Calculated properties

compound; case; theory; length of the breaking Sc–C bond [Å]; Mayer bond order of the breaking Sc–C bond; length of the breaking H–O bond [Å]; Mayer bond order of the breaking H–O bond; forming Sc–O bond length [Å]; Sc–O Mayer bond order (forming bond)
transition state of the gas-phase protolysis Sc(Me-amd)Cp2 + CH3OH → Sc(Me-amd)(CH3O)Cp + CpH; "singlet path; Me-amd: N,N'-dimethylacetamidinate"; ωB97X-D3(BJ); 2.61; 0.60; 1.33; 0.31; 2.04; 0.58